orthorhombic Hf0.5Zr0.5O2 between TiN(111) electrodes with 5.6 more O per nm², Zr atom (bonded to 6 O at 2.06 to 2.34 Å and 1 H at 2.27 Å; bonded to the added H; 2.8 Å into the orthorhombic Hf0.5Zr0.5O2 from the electrode's outer plane that the polarization points away from) at H on O's site (1.2 Å outside the electrode's outer plane that the polarization points away from) in a stack / PBEsol ΔSCF on r2SCAN geometries (remark: atoms' shifts narrowly missed their lab check; one small model of the interface; the oxide has a head-to-head domain wall; without the defect, a final state screened by an electron from the metal, up to 1 eV under the poorly screened one; a final state screened by an electron from the metal, up to 1 eV under the poorly screened one) / Zr 3d core-level shift relative to the same atom in the defect-free structure -0.38 eV / initial-state part of the defect-induced Zr 3d BE shift (same atom, with vs. without the defect) -0.11 eV / final-state relaxation contribution to the Zr 3d BE shift vs. the same atom with no defect -0.27 eV